single Mo adatom on freestanding graphene with one C vacancy, lattice expanded 2% in both in-plane directions, at its adsorption site; r2SCAN+rVV10; Bader charge of Mo 1.23 e; Hirshfeld moment of Mo 1.74 μB; net spin moment 2 μB; shortest Mo-C distance 1.95 Å
clean Mo(110), surface Mo atom (bonded to 10 Mo, and to Cl and Mo of the adsorbate; 0.1 Å above the adsorbate-free surface's top heavy atom; one of 2 alike) beside the adsorbed product of the step MoCl3* → MoCl2* + Cl* (earlier: MoCl5 dissociates at its bond to Cl, then the fragment gives Cl to the face), adsorbate coverage of 0.89 per nm²; r2SCAN on r2SCAN+rVV10 geometries (remark: the product may have lower forms); Bader charge of Mo (ground state) 0.18 e; Bader charge of Mo (with the core hole, counting its charge) -0.26 e
Al3Sc (space group Pm-3m), Mo on Sc's site at the coherent twin boundary on (111), a mirror twin; r2SCAN (VASP); Bader charge of Mo (on the site nearest the fault plane) -1.4 e; shortest Mo-Al distance (on the site nearest the fault plane) 2.813 Å; displacement of Mo off its site (on the site nearest the fault plane) 0.00 Å; Bader charge of Mo (far from the fault) -1.4 e; shortest Mo-Al distance (far from the fault) 2.835 Å; displacement of Mo off its site (far from the fault) 0.00 Å
one Mo atom on suspended single-layer 1H-WSe$_2$ containing one W vacancy, landing site for approach from below; r2SCAN+rVV10; Bader charge of Mo 0.98 e; Hirshfeld moment of Mo 2.40 μB; net spin moment 0 μB; shortest Mo-Se distance 2.37 Å
single interstitial Mo atom in a-Nb$_2$O$_5$, q = 0, average of the lowest-energy sites of the cells; r²SCAN (remark: a learned potential made the glass); Bader charge of Mo 1.52 e; net spin moment 0 μB
amorphous SiO2 with 2.1 OSiMe3 and 2.1 OH per nm², Mo atom (in F5Mo; bonded to 5 F, and to C of the surface) of reacted MoF6 (split into CH3F5Mo (with CH3 from the slab, with no bond to the surface) and F (on Si)), adsorbate coverage of 0.69 per nm²; r2SCAN on r2SCAN+rVV10 geometries (remark: one small patch, and a learned potential made the glass; the surface is metastable, as it has a lower form; other products may be lower; less sure, as electrons probably drifted into a level that the hole pulls down); Bader charge of Mo (with the core hole, counting its charge) 2.51 e; adsorbate's gain of Bader electrons with the core hole (which overstates the charge transfer) 0.76
clean Ir(111), Mo atom (bonded to O and 4 Cl, and to 2 Ir of the surface) of intact adsorbed MoOCl4, adsorbate coverage of 0.98 per nm²; r2SCAN on r2SCAN+rVV10 geometries (remark: partly dissociated, with a bond stretched by over 18%; at best metastable, as a reacted form is lower); Bader charge of Mo (ground state) 1.88 e; Bader charge of Mo (with the core hole, counting its charge) 1.42 e; adsorbate's gain of Bader electrons with the core hole (which overstates the charge transfer) 1.20
TaSi$_2$ (space group P6$_2$22), molybdenum on the tantalum sublattice at the (0001) stacking fault, fault vector 1/6[2$\bar{1}$$\bar{1}$0]; r²SCAN; Bader charge of Mo (on the site nearest the fault plane) 0.27 e; distance from Mo to its nearest atom (on the site nearest the fault plane) 2.611 Å; Bader charge of Mo (far from the fault) 0.28 e; distance from Mo to its nearest atom (far from the fault) 2.577 Å; relaxation volume (far from the fault) -3.1 Å³
CoSi$_2$ (space group Fm$\bar{3}$m), Mo diffusion by exchange with a vacancy, Co-site substitutional–vacancy pair, vacancy also on the Co site; r²SCAN (remark: a structure wasn't relaxed in its final electronic state); Bader charge of Mo (in the lowest state) 0.18 e; magnetic moment of Mo (in the lowest state) 0.0 μB; relaxation volume (in the lowest state) 6.6 Å³; shortest Mo-Si distance (in the lowest state) 2.41 Å; shortest Mo-Co distance (in the lowest state) 2.65 Å
single interstitial Mo atom in a-Ni$_{50}$Ta$_{50}$, largest-void insertion with ionic relaxation, mean of the per-site values; r²SCAN (remark: a learned potential made the glass); Bader charge of Mo (at rest) -0.26 e; Bader volume of Mo (at rest) 16.7 Å³; magnetic moment of Mo (at rest) 0.0 μB; distance from Mo to its nearest atom (at rest) 2.46 Å
an extra Mo atom in amorphous SiO2 with one OH group to six Si, charge 0, mean over cells' lowest sites; r²SCAN (remark: the glass is a bond-switching model); Bader charge of Mo 1.68 e; net spin moment 2.7 μB
an extra Mo atom in amorphous Al2O3, charge +3, mean over cells' lowest sites; r²SCAN (remark: a learned potential made the glass); Bader charge of Mo 1.88 e; net spin moment 3 μB
single interstitial Mo atom in a-HfAl$_2$O$_5$, q = +5, average of the lowest-energy sites of the cells; r²SCAN (remark: a learned potential made the glass); Bader charge of Mo 2.57 e; net spin moment 1 μB
bare Ge(100) in the p(2×2) buckled-dimer reconstruction, Mo atom (in ClMoO2; bonded to 2 O and Cl, and to 2 Ge of the surface) of the adsorbed product of the step MoO2Cl2 → MoO2Cl* + Cl*, adsorbate coverage of 0.78 per nm²; r2SCAN on r2SCAN+rVV10 geometries (remark: the product may have lower forms; less sure, as electrons probably drifted into a level that the hole pulls down); Bader charge of Mo (with the core hole, counting its charge) 1.52 e; adsorbate's gain of Bader electrons with the core hole (which overstates the charge transfer) 0.93
ZrB$_2$ (space group P6/mmm), substitutional Mo impurity at the Zr site; r²SCAN; Bader charge of Mo 0.89 e; magnetic moment of Mo 0.0 μB; relaxation volume -5.4 Å³; shortest Mo-B distance 2.52 Å; shortest Mo-Zr distance 3.15 Å
single interstitial Mo atom in a-Zr$_2$Al$_2$O$_7$, q = +3, average of the lowest-energy sites of the cells; r²SCAN (remark: a learned potential made the glass); Bader charge of Mo 1.95 e; net spin moment 3 μB